DFT results

| crystal | space group | case | functional | Bader charge of the Br atom (defect charge +2) [e] | Bader charge of the Br atom (defect charge +1) [e] | Bader charge of the Br atom (defect charge 0) [e] |
|---|---|---|---|---|---|---|
| ordered Ga0.125Al0.875N | Cm | Br_N, at the 4b lattice site of an ordered alloy, surrounded by 3 aluminum and 1 gallium atoms averaging 1.90 Å from the site | r2SCAN | -0.85 | -0.90 | -0.88 |